* dissociation step O2(a) → 2 O(a) over Ru(0001) with an adlayer of 5.9 CH3 per nm², 1.02 nm² cell: RPBE//rev-vdW-DF2 reverse reaction barrier with respect to separately adsorbed products 3.24 eV
* amorphous InGaZnO_x (In/Ga/Zn molar ratio 1/3/6), O atom (bonded to 4 Zn; 2.60 Å from the defect) at an O vacancy holding one H (charge -1; as H on metal; the missing O was bonded to 1 Ga and 3 Zn; nearest metals Zn at 1.5 Å, Ga at 1.7 Å, Zn at 2.0 Å, Zn at 2.3 Å and Ga at 3.5 Å): DFT-r2SCAN (remark: not checked against measurements; a learned potential made the glass; metals trap two of the electrons, and in HSE06 such forms are almost never as stable as charge +1; without the cell's charged background, about 0.2 eV higher per unit of positive charge; with the core hole its sign may differ) O 1s BE shift (initial state only) vs. mean O BE of the defect-free film 0.12 eV, ΔEB(O 1s, initial state) with respect to the same site in the defect-free cell -0.34 eV
* OsSi (osmium monosilicide) (space group Pm-3m), free-standing 3.09 nm thick (100) film, 21 atomic layers, both faces Si-terminated: RPBE on rescaled r2SCAN geometries (remark: functionals differ widely on its moments) g(EF), electronic density of states per atom at the Fermi level 0.307 states/(eV atom)
* slab of GaN with SiO2-covered polar faces, O vacancy (charge 0; 1.3 Å into the amorphous SiO2 from the interface at the N face (000-1) of GaN; nearest its centre are Si at 1.3 Å, Si at 1.5 Å and O at 2.2 Å) in a stack: PBEsol on HSE06 geometries (remark: atoms' shifts narrowly missed their lab check; one small model of the interface) initial-state Si 2p BE with the defect minus that without it, for one atom 1.3 Å from the defect center -0.14 eV, initial-state Si 2p BE with the defect minus that without it, for one atom 1.5 Å from the defect center -0.35 eV, initial-state O 1s BE with the defect minus that without it, for one atom 2.2 Å from the defect center 0.14 eV, initial-state O 1s BE with the defect minus that without it, for one atom 2.3 Å from the defect center 0.20 eV, initial-state O 1s BE with the defect minus that without it, for one atom 2.4 Å from the defect center 0.04 eV, initial-state O 1s BE with the defect minus that without it, for one atom 2.5 Å from the defect center 0.18 eV